## NpAsTe(001) surface (space group P2_1/m)
r2SCAN meta-GGA results
energy of adsorption of CO (r²SCAN meta-GGA): -0.57 eV
E_ads(C) from r2SCAN: 4.96 eV
r2SCAN adsorption energy of C relative to that of CO: 5.53 eV

## ThCr2Si2-type BaPd2As2(001) surface, slab: large
r2SCAN meta-GGA results
energy of adsorption of CO (r²SCAN meta-GGA): -0.62 eV

## AlSb2Te2Cl4(10-1) surface (space group P-1), slab: large
r2SCAN meta-GGA results
energy of adsorption of CO (r²SCAN meta-GGA): -0.19 eV

## Mg2Ir5AlB2 (space group P4/mbm), (210) surface, slab: large
r2SCAN meta-GGA results
energy of adsorption of CO (r²SCAN meta-GGA): -2.86 eV